| formula | space group | case | theory | remark | result | expt. |
|---|---|---|---|---|---|---|
| MgMo3B8 | C2/m | - | DFT-r2SCAN | - | formation enthalpy -0.3 eV per atom | - |
| In7As5Te3 | Cc | - | r2SCAN+rVV10 | - | average volume per atom 31 Å³/atom | - |
| Fe2Co3Al | P-3m1 | - | DFT-r2SCAN | - | formation enthalpy -0.3 eV per atom | - |
| CoTe | P-3m1 | - | DFT-r2SCAN | - | formation enthalpy 0.0 eV per atom | CoTe (P63/mmc): formation enthalpy = -38 kJ/mol (298 K) |
| rock-salt BaO | Fm-3m | - | DFT-HSE06 | - | computed band gap E_g 3.3 eV | band gap = 4.0 eV (rocksalt) |
| Cs4SnSe4 | Pnma | - | DFT-r2SCAN | - | crystallographic density D_x 4.07 g/cc; signed distance to the hull of all other phases (positive above) -45 meV/atom; E_coh 3.04 eV per atom | - |
| Zr5Ni2Pt3In3Sb2 | C2 | - | DFT-r2SCAN | - | crystallographic density D_x 9.33 g/cc; signed distance to the hull of all other phases (positive above) 28 meV/atom; E_coh 5.36 eV per atom; DOS at E_F 0.65 per eV per atom | - |
| Zn5OS4 | Cmc21 | - | DFT-r2SCAN | - | shear modulus of elasticity 35 GPa; modulus of elasticity 93 GPa | - |
| (30-32) TaNb2B6 surface | P6/mmm | - | DFT-r2SCAN | - | surface energy 2.0 J/m2 | - |
| rock-salt CaSe | Fm-3m | - | DFT-r2SCAN | - | bulk modulus B 52 GPa | bulk modulus = 52 GPa (298 K, isothermal) |
| (010) HfPd2Ag2 surface | Cmcm | - | DFT-PBEsol | - | surface energy 1.2 J/m2 | - |
| K2InGaSeS3 | C2/c | - | DFT-HSE06 | - | computed minimum direct energy gap 2.99 eV; computed band gap in the presence of spin-orbit coupling 2.98 eV | - |
| Sc2OsSi2 | Pbam | spin-restricted | DFT-r2SCAN | - | average volume per atom 17 Å³/atom | - |
| K16Hg5Te8 | P4/mmm | - | r2SCAN+rVV10 | - | crystallographic density D_x 4.02 g/cc; signed distance to the hull of all other phases (positive above) 29 meV/atom; E_coh 2.29 eV per atom | - |
| Ni2In2Ga | P-3m1 | (01-12) surface, no spin | DFT-PBEsol | - | work function 4.7 eV | - |
| Na2Ti5O10 | P2/m | - | DFT-r2SCAN | - | average volume per atom 11 Å³/atom | - |
| (011) Rb6Li2Cu4Te3S3 surface | Amm2 | - | DFT-r2SCAN | - | surface energy 0.2 J/m2 | - |
| W3ReSi8 | Cmmm | - | DFT-r2SCAN | - | average volume per atom 13 Å³/atom | - |
| CaFe2Ni3 | P6/mmm | double counting: fixed, kelvin: 600 | r2SCAN+DMFT at 600 K with a fixed double counting, paramagnetic | - | DMFT-calculated electronic gap of the paramagnet 0.0 eV; largest persistent on-site moment along one axis in the paramagnetic DMFT solution 2.29 μ_B; largest unscreened (instantaneous) local moment along one axis within DMFT 2.57 μ_B | - |
| (10-11) Fe6Ge2P surface | P-62m | - | DFT-r2SCAN | - | work function 4.4 eV | - |
| (100) La5BiTi6Sb6O36 surface | C2 | - | DFT-r2SCAN | - | surface energy 1.2 J/m2 | - |
| ZnSe | P-3m1 | - | DFT-HSE06 | - | computed minimum direct energy gap 2.82 eV | ZnSe (zincblende, F-43m): band gap = 2.67 eV |
| La2Co6Al27 | R-3m | - | DFT-r2SCAN | - | average volume per atom 17 Å³/atom | - |
| NdTaO4 | P21/c | - | DD-r2SCANH | 4f levels left out | offset of the lowest direct gap above the band gap computed with DD-r²SCANH 0.13 eV | - |